the gas-phase dissociation W(tBu)F5⁻ → WF5⁻ + tBu by ωB97M-V//ωB97X-D3(BJ) (remark: not checked against measurements) → dissociation energy at 0 K 2.22 eV
pseudomorphic Al0.5Ga0.5N on GaN(0001), interface #2, Al0.5Ga0.5N in contact with the (000-1) N face of GaN by HISS (remark: the alloy is an ordered stand-in; not checked against measurements) → conduction band offset (CBM of Al0.5Ga0.5N less that of GaN) 0.62 eV
adsorbed O atom on amorphous HfO2 (6.7 OH/nm²), coverage of 0.84 nm⁻² by r2SCAN+rVV10 (remark: not checked against measurements; one small patch, and a learned potential made the glass; a bond of the surface opens) → adsorption energy (negative if bound) -2.64 eV, adsorption energy (against half a free O2 molecule) 0.19 eV
AsH3/fluorinated β-Ga2O3(010) (F_t 2.9 nm⁻², F_br 8.7 nm⁻²), not dissociated, surface concentration 0.73E14 cm-2 by r2SCAN+rVV10 (remark: not checked against measurements; the surface is metastable, as it has a lower form; a bond of the surface opens) → adsorption energy (negative if bound) -1.22 eV
amorphous mixed oxide of indium, gallium and zinc in the atomic proportions 3:1:2, O atom (bonded to 3 In at 2.05 to 2.20 Å), quenched sample no. 3, free of defects by LAK on r2SCAN geometries (remark: such values missed their lab check; a learned potential made the glass) → quadrupole coupling C_Q of ¹⁷O 2.75 MHz
reaction of the HF2⁻ anion with ZrF3–OZr(OH)3 (model compound for ZrO2) that cleaves the Zr–O linkage in water, with 3 extra explicit water molecules and 1 M etchant, route where the new group first attaches to the metal by ωB97M-V/SMD//B3LYP-D4 (remark: this method missed its lab check; the metal has fewer neighbors than in many solids, so may react far more easily than its film; the metal may hold too few waters; ωB97M-V's barriers on metals are below measured ones; forms with a further bridge, which can be much lower, were left out) → gas-phase electronic part of the Gibbs energy barrier at 25 °C 30.6 kJ/mol, continuum solvation part of the Gibbs energy barrier at 25 °C 20.2 kJ/mol, zero-point part of the Gibbs energy barrier at 25 °C -3.1 kJ/mol, thermal enthalpy part of the Gibbs energy barrier at 25 °C -2.0 kJ/mol, entropic (-TΔS) part of the Gibbs energy barrier at 25 °C 4.2 kJ/mol
gas-phase reaction ClO⁻ → O⁻ + Cl by ωB97M-V//ωB97X-D3(BJ) (remark: not checked against measurements) → dissociation energy at 0 K 3.51 eV
gas-phase reaction ZnMe(nBu) → ZnMe + nBu by PBE0-D3(BJ) (remark: the same calculation in ωB97M-V missed its lab check) → bond dissociation enthalpy at 298 K 272.0 kJ/mol, reaction entropy at 298 K and 1 bar 162 J/(mol K)
O vacancy close to the Si(111)/SiO2 interface, 2-coordinated site (all Si) in amorphous SiO2, 5.6 Å away from interface 2 by HISS (remark: one site in one model; a metastable level in HSE06; the same calculation in HSE06 missed its lab check) → transition level above valence band of Si (+2/+1) 0.04 eV
amorphous SiO2 with 4.1 OH per nm², reaction [C5H13O2Si]* + Mo(cht)(CO)3 → [C5H13O2Si]Mo(cht)(CO)2* + CO (Mo(cht)(CO)3 = tricarbonyl(cycloheptatriene)molybdenum) at a full inhibitor layer of trimethoxy(propyl)silane (bound by Si(nPr)(OMe)3 + H* → SiC5H13O2* + CH4O; 2.8 per nm²), 1.45 nm² cell, gas at 10 Pa by transition-state theory on r2SCAN+rVV10 (remark: not checked against measurements; an unconfirmed saddle; one patch of a glass that a learned potential made; the slab has a lower form; with estimated vibrations) → Arrhenius activation energy of the reaction from the adsorbed state (250 °C) 1.81 eV, log10 of the prefactor of the reaction from the adsorbed state in s⁻¹ (250 °C) 12.6, log10 of the rate constant of the reaction from the adsorbed state in s⁻¹ (250 °C) -4.8, log10 of the reverse rate constant in s⁻¹ (250 °C) 11.6, log10 of the reaction probability per collision (250 °C) -18.1
an isolated pair of neutral O and Na atoms, lowest electronic state found, head-on collision, by centre-of-mass energy by scalar-relativistic MP2 (remark: not checked against measurements; less sure, as one determinant describes the pair poorly) → distance of closest approach (at 10 eV) 1.174 Å
cubic W in Im-3m, shear plane (112), shear direction [-1-11], isotropic tension held at 2 GPa, remaining stresses relaxed, with the hydrostatically expanded crystal as the stress and strain reference by r2SCAN → volume change (at 1.4% shear strain) 0.0 %, volume change (at 3.5% shear strain) 0.0 %, volume change (at 7% shear strain) 0.2 %, volume change (at 10.5% shear strain) 0.4 %, volume change (at 14% shear strain) 0.8 %, volume change (at 17.5% shear strain) 1.1 %
C49 HfSi2 in Cmcm, axes c < a < b by r2SCAN + Boltzmann transport with electron-phonon scattering (remark: this method missed its lab check) → phonon-limited resistivity at 295 K (along a) 14.1 μΩ cm, phonon-limited resistivity at 295 K (along b) 35.9 μΩ cm, phonon-limited resistivity at 295 K (along c) 11.7 μΩ cm, phonon-limited resistivity at 295 K (from the conductivity's mean over directions) 16.3 μΩ cm, electron mean free path at 295 K, as ρλ over the phonon-limited resistivity 13.2 nm
cubic NiSi2 in Fm-3m, random substitution of silicon by phosphorus, defect-to-lattice-site ratio 2.9:100, corresponding to 4% of the silicon positions by PBEsol → density 4.87 g/cm³, volume change from the perfect crystal with as many sites (uncertain by 0.5 points or more) 0.1 %
β-Si3N4 in P63/m, As on N's site, on the 6h site with 3 Si neighbours at a mean 1.74 Å by DD-RSH-CAM (remark: this charge state isn't settled) → distance from the As atom to its nearest neighbour, N (charge +4) 2.09 Å, displacement of the As atom from the lattice site (charge +4) 1.63 Å, distance from the As atom to its nearest neighbour, N (charge +3) 2.30 Å, displacement of the As atom from the lattice site (charge +3) 1.41 Å, distance from the As atom to its nearest neighbour, Si (charge +2) 2.30 Å, displacement of the As atom from the lattice site (charge +2) 1.24 Å
SiCl4 adsorbed on the clean Mo(110) surface, coverage 0.89 per nm², reacted: split into SiCl (on Mo) and 3 × Cl (on Mo), 3 Si-Cl bonds opened by rev-vdW-DF2 (remark: the same calculation in r2SCAN+rVV10 missed its lab check; other products may be lower) → reactive adsorption energy from the gas (negative if exothermic) -5.70 eV
La-doped wurtzite GaN with La on 8.33% of cation sites, unstressed, disorder represented by a single Ga44La4N48 quasirandom cell by PBEsol (remark: not checked against measurements) → longitudinal sound speed along c at open circuit 7.24 km/s
zinc blende GaAs, ruthenium on the gallium site, net magnetization 0 μB (q = +1), 1 μB (q = 0) by HSE06 (remark: such values missed their lab check) → emission width at 0 K (electron capture at charge +1) 0.12 eV, emission width at 0 K (hole capture at charge 0) 0.12 eV
GaEt3 adsorbed on hydroxylated wurtzite ZnO(10-10), with 3.0 terminal OH, 3.0 bridging OH and 3.0 H2O per nm², coverage 0.75 per nm², intact by r2SCAN+rVV10 → net Bader charge on the adsorbate -0.06 e, vacuum level shift on adsorption 0.45 eV
the reaction cyclo[C(CH(CH3)2)CHCHC(CH3)(O)CHCH]* → cymene* + O* on Ru(10-15), cymene: p-cymene by harmonic transition-state theory on optB88-vdW//rev-vdW-DF2 (remark: the same calculation in rev-vdW-DF2 missed its lab check on barriers) → log10 of the forward rate constant in s⁻¹ (200 °C) 11.3, log10 of the forward rate constant in s⁻¹ (300 °C) 11.6, log10 of the forward rate constant in s⁻¹ (400 °C) 11.8, log10 of the backward rate constant in s⁻¹ (300 °C, per site at unit coverages) -0.9
O_i defect in amorphous Ga-Zn oxide, cation ratio Ga:Zn = 1:1, at a site where it rests at charge 0 as a peroxide ion, with O bonded to Ga at 1.98 Å, Zn at 2.15 Å, and O bonded to Ga at 1.92 Å, Zn at 1.98 Å, Zn at 2.15 Å by DD-PBE0 (remark: a learned potential made the glass; not checked against measurements, and a related check on crystals missed; a single hole may be bound too weakly; one site in one model) → effective correlation energy U -1.20 eV
first intermediate (INT1) in the aqueous reaction of HF with Si(NH2)3-N(SiH3)2 (silicon nitride cluster model, Si-N scission), 3 further explicit waters, etchant at 1 mol/L, associative path; at this point: adduct by ωB97M-V/SMD//B3LYP-D4 → Si-N Wiberg bond order (bond to the leaving group) 0.65, intrinsic atomic orbital charge on the central Si 1.76 e, intrinsic atomic orbital charge on the leaving N -1.34 e, Si-F Wiberg bond order (new bond) 0.48
aqueous oxidation of the Si-Si bond of SiF-Si under the dimer of a nine-atom cage cut from Si(100) and capped with H (a cluster model of silicon) by HO2⁻, 3 more waters included explicitly, 1 mol dm⁻³ etchant, oxidation proceeds stepwise by PBE0-D3(BJ)/SMD//B3LYP-D4 (remark: this method missed its lab check; the change with temperature is unreliable) → log10 of the Eyring rate per bond in s⁻¹ (80 °C, 1 mol/L of etchant) 6.6
gas-phase reaction Ir(C2H4)2Cp → Ir(C2H4)Cp + C2H4 by CCSD(T)//PBE0-D3(BJ) (remark: not checked against measurements) → reaction enthalpy at 298 K 205.6 kJ/mol
manganese replacing one host atom in the outermost plane of the aluminum (111) surface by r2SCAN+rVV10 on rescaled rev-vdW-DF2 geometries (remark: the same calculation in rev-vdW-DF2 missed its lab check on pure metals) → substitution energy (Mn taken from a free Mn atom, Al returned to solid Al) -3.74 eV, segregation energy (from the like site 4.7 Å deep, negative if this site is favored) 0.24 eV
amorphous oxide of Ga and Zn in the atomic ratio 1:5, O atom (bonded to 1 Ga and 2 Zn; 3.99 Å from the defect) at an O vacancy holding one H (charge -1; as H on metal; the missing O was bonded to 1 Ga and 2 Zn; nearest metals Zn at 1.8 Å, Zn at 2.1 Å, Zn at 2.7 Å, Zn at 2.7 Å and Ga at 2.9 Å) by r2SCAN (remark: not checked against measurements; a learned potential made the glass; metals trap two of the electrons, and in HSE06 such forms are almost never as stable as charge +1; without the cell's charged background, about 0.2 eV higher per unit of positive charge; with the core hole its sign may differ) → initial-state O 1s binding-energy shift (relative to its element's mean in the defect-free film) -0.41 eV, initial-state O 1s binding-energy shift (relative to the same atom without the defect) 0.05 eV
Zr-doped tetragonal HfO2 (P42/nmc) with 25% of the cation sites substituted, unstressed, disorder represented by a single Hf24Zr8O64 quasirandom cell by r2SCAN+rVV10 → volume per cation site 33.11 Å³
Mo5SiB2 in I4/mcm, r2SCAN structure by r2SCAN + spin-orbit coupling + Boltzmann transport with a constant mean free path (remark: the same calculation in r2SCAN missed its lab check) → ordinary weak-field Hall coefficient at 295 K (negative if electron-like) (field along a) -0.247 ×10⁻¹⁰ m³/C, ordinary weak-field Hall coefficient at 295 K (negative if electron-like) (field along c) -0.840 ×10⁻¹⁰ m³/C, ordinary weak-field Hall coefficient at 295 K (negative if electron-like) (averaged over directions) -0.445 ×10⁻¹⁰ m³/C
single Cu dopant replacing a host atom 2.3 Å under the Pd(111) surface by RPBE on rescaled rev-vdW-DF2 geometries (remark: the same calculation in rev-vdW-DF2 missed its lab check on pure metals) → substitution energy (Cu taken from solid Cu, Pd returned to solid Pd) -0.32 eV, segregation energy (from the like site 4.5 Å deep, negative if this site is favored) -0.04 eV
ZrO2, tetragonal, S.G. P42/nmc, cation sites 6.25% Al and 6.25% Ta, ε_xx = ε_yy = -2% referred to the polar phase's (001) plane, this phase's own lowest-energy orientation, one SQS realization, Zr28Al2Ta2O64 by r2SCAN+rVV10 (remark: the tetragonal cell is distorted, and is tetragonal only on average) → density 6.375 g/cm³, effective polar phonon frequency 249 cm-1
O-enriched W(110)/a-Al2O3/W(110) stack (+6.2 O/nm²), at interface 2 by HSE06 (remark: one small model of the interface; this method failed its lab check on electron barriers) → hole barrier from the Fermi level to the oxide's VBM 3.89 eV
cubic BaPtP in P213, geometry optimized at the r²SCAN level by r2SCAN + spin-orbit coupling → mean Fermi velocity 2.83 ×10⁵ m/s